Computed values

[r2SCAN+rVV10] α-cristobalite SiO2(101) surface with 4.9 single silanol groups per nm², band of the antisymmetric deformation of CH3 bonded to Al (8 modes per cell) at the reacting site after the step O-SiMe3* + Al2Me6 → O-Al2Me5* + SiMe4 (earlier: SiMe3(NMe2) binds at O-H and loses NMe2 as HNMe2), 1.6 nm² cell (remark: such values missed their lab check in r2SCAN+rVV10; the product may have lower forms): lowest harmonic frequency in the band = 1437 cm^-1, harmonic frequency ω of the band's highest-frequency mode = 1477 cm^-1, harmonic IR band position for out-of-plane polarization = 1449 cm^-1, harmonic frequency for in-plane polarization = 1459 cm^-1